First-principles data

BiSbTe in Pnma, on the lattice of BiAsTe; r²SCAN; N(E) within ~0.4 eV of E$_F$: 0.147 states/eV per atom; modulus of rigidity (Hill average): 20.60 GPa; polycrystalline Young's modulus (Hill): 51.99 GPa; ν$_{VRH}$: 0.262; polycrystalline longitudinal elastic wave velocity v$_l$: 2.821 km s⁻¹; speed of sound (shear waves, polycrystal): 1.603 km s⁻¹
trigonal V$_2$CrBaAgNaO$_8$ in P3m1, No. 156; rMS-RPBEl; N(E) within ~0.4 eV of E$_F$: 0.346 states/eV per atom; electron spin polarization in an energy window around E$_F$: 68.36 %; largest single-site spin moment (m$_{max}$): 3.094 μ_B
orthorhombic C$_2$H$_6$Cl$_5$SeTa in Cmc2$_1$, No. 36, +2% biaxial strain in the (001) plane, other dimensions held; r2SCAN+D3(BJ); hole conductivity effective mass (directional harmonic mean): 4.724 m₀; E$_{strained}$ − E$_{unstrained}$: 0.927 meV/atom; mean biaxial stress (tension positive): 0.393 GPa
orthorhombic ordered Ta$_{0.75}$Nb$_{0.25}$N in Imm2, No. 44, -0.5% biaxial strain in the (010) plane; r²SCAN; d$_{max}$ from Nb to its first coordination shell: 2.237 Å; ε$_{zz}$ (z normal to the (010) plane): 0.177 %